{"compound": "4H-silicon carbide", "system": "Cu in an interstitial position, lowest-energy structure taken separately for each charge", "method": "DD-r2SCAN", "remark": "not checked against measurements", "relaxation volume (charge +1, Fermi level at the valence band top) [Å³]": 10.0, "relaxation volume (charge +1, Fermi level at the conduction band bottom) [Å³]": 10.5, "slope of the formation energy with tensile biaxial strain in the (001) plane (charge +1, Fermi level at the valence band top) [meV/%]": -303, "slope of the formation energy with tensile strain under uniaxial stress along [100] (charge +1, Fermi level at the valence band top) [meV/%]": -121}
{"compound": "monoclinic hafnium oxide", "system": "In on the Hf site, lowest-energy structure taken separately for each charge", "method": "DD-r2SCAN", "remark": "not checked against measurements", "relaxation volume (charge -1, Fermi level at the valence band top) [Å³]": 4.0, "relaxation volume (charge -1, Fermi level at the conduction band bottom) [Å³]": 2.8, "slope of the formation energy with tensile biaxial strain in the (001) plane (charge -1, Fermi level at the valence band top) [meV/%]": -70, "slope of the formation energy with tensile strain under uniaxial stress along [100] (charge -1, Fermi level at the valence band top) [meV/%]": -60}
{"compound": "silicon-I", "system": "substitutional Te impurity, lowest-energy structure taken separately for each charge", "method": "HSE06 hybrid DFT", "relaxation volume (charge 0) [Å³]": 10.5, "slope of the formation energy with tensile biaxial strain in the (001) plane (charge 0) [meV/%]": -80, "slope of the formation energy with tensile strain under uniaxial stress along [110] (charge 0) [meV/%]": -38}